Computed values

Q: What does LAK on r²SCAN geometries give for ZnO:Mo (P6₃mc) with [Mo] = 8.8×10²⁰ cm⁻³ (2.08% of Zn sites) (periodic neutral impurities, r2SCAN lattice of the undoped host, spin-orbit coupling neglected) (remark: not checked against measurements)?
A: The EF − EC (undoped host with the same number of electrons in jellium) is 1.442 eV.

Q: What does harmonic transition-state theory on optB88-vdW//rev-vdW-DF2 give for Si3H8* → SiH3SiHSiH3* + H* on Si-terminated C54-TiSi2(111) with 10.3 Cl/nm² preadsorbed (1.36 nm² surface supercell) (remark: the same calculation in rev-vdW-DF2 missed its lab check on clean surfaces' barriers; the layer has a lower arrangement that the search missed; the surface itself rearranges; counts from the reactant's rearranged layer; the top may be too high, as its layer is in a higher form than the reactant's; may include a further rebuilding of the surface)?
A: The log10 of the reactive uptake coefficient at 300 °C, excluding site blocking by the layer is -18.6.

Task: estimate the ωB97M-V//ωB97X-D3(BJ) result for the gas-phase dissociation BEt3⁺ → BEt2 + C2H5⁺ (remark: not checked against measurements).
Answer: energy of dissociation at 0 K 3.20 eV

Task: estimate the harmonic transition-state theory on RPBE//rev-vdW-DF2 result for the surface reaction CHCHC(a) → CHC(a) + CH(a) over Si-terminated IrSi(011) (axes b < a < c) (remark: the barrier may be far too high, as the path may not begin at the reactant's lowest pose).
Answer: log10 k_fwd (s⁻¹) at 200 °C -6.6, log10 k_fwd (s⁻¹) at 300 °C -3.1, log10 k_fwd (s⁻¹) at 400 °C -0.7 and log10 of the reverse reaction rate per site in s⁻¹ at unit coverages and 300 °C 8.9

Q: What does LAK give for an N vacancy in a stack of amorphous SiO2 between TaN(001) electrodes with 4.0 more O per nm² (in the electrode's outer plane at interface 1, at a site bonded to 5 Ta, 8.0×10¹³ per cm²) (remark: one site in one model; not checked against measurements)?
A: The E_f at the electrode's EF (N2 molecule reference) is 2.24 eV.

Q: What does PBEsol ΔSCF on r²SCAN+rVV10 geometries give for a surface Zn atom (bonded to 3 O, and to Cl of the adsorbate; 1.3 Å below the adsorbate-free surface's top heavy atom) beside reacted SiMe3Cl (split into C3H9Si (on O) and Cl (on Zn)) on hydroxylated wurtzite ZnO(0001), with 5.6 bridging OH per nm² (coverage 0.92 per nm²) (remark: its lab check passed, but had no case like this; the slab has an unscreened polarization field; the slab's own field lowers the top's lines by roughly 0.2 eV against the substrate's; other products may be lower)?
A: The Zn 2p3/2 binding energy shift relative to the substrate peak is 0.32 eV.

Task: estimate the transition-state theory with Eckart tunneling on ωB97M-V//ωB97X-D3(BJ) result for the homogeneous gas-phase silylation step Nb(CH3O)5 + Si2H6 → Nb(CH3O)4(SiH3) + SiH3OCH3 (remark: not checked against measurements).
Answer: decadic logarithm of the fraction of reactive collisions in the infinite-pressure limit at 100 °C -17.4, decadic logarithm of the fraction of reactive collisions in the infinite-pressure limit at 200 °C -15.1, decadic logarithm of the fraction of reactive collisions in the infinite-pressure limit at 300 °C -13.6 and decadic logarithm of the fraction of reactive collisions in the infinite-pressure limit at 400 °C -12.5

Task: estimate the r²SCAN+rVV10 result for TaF5 adsorbed on bare Cu(111) (coverage 1.14 per nm², intact).
Answer: shortest Ta_ads–Cu_surf bond distance 2.95 angstrom and maximum change in Ta–F bond length upon adsorption 0.064 angstrom